crystal	case	method	remark	result
dissociation of adsorbed BHCl2 into adsorbed BCl2 and H on Mo(321)	-	RPBE//rev-vdW-DF2	a reactant or product has no intact minimum	activation barrier from the adsorbed reactant 0.36 eV; energy of the transition state relative to the gas-phase reactant -1.05 eV
short-circuited Zr(0001)/wurtzite GaN(0001)/Zr(0001) capacitor	8 cation planes thick, hcp Zr strained to fit the film, single domain	LDA on r2SCAN+rVV10 geometries	the same calculation in r2SCAN+rVV10 missed its lab check; an electrode reconstructed; an interface reacted; includes any change in the interface's bonding	change in the electron barrier on polarization switching (pointing away from the electrode minus toward it) -1.17 eV